First-principles data

a-Hf0.5Zr0.5O2-coated a-SiO2, Zr atom (bonded to 7 O at 2.04 to 2.36 Å; 0.3 Å into the amorphous Hf0.5Zr0.5O2 from the interface) in a stack by HSE (remark: one small model of the interface) => intrinsic-atomic-orbital (IAO) charge of Zr (ground state) 1.69 e